Simulation summary

compound; case; method; remark; closest Cl-Rh separation at the solute atom [Å]; closest Cl-Ta separation at the solute atom [Å]; Bader charge of solute Cl [e]; volume of the Voronoi polyhedron around the Cl solute [Å³]
Cl at the coincidence interface of Rh(111) with bcc Ta(110); most stable site, one solute atom per 0.75 nm², matched at 6:5 surface cells, rotated by 19.5°, Ta strained by -0.4% and -2.4%; r2SCAN; an idealized interface, with no sites tried inside the Ta; 2.30; 2.43; -0.58; 14.5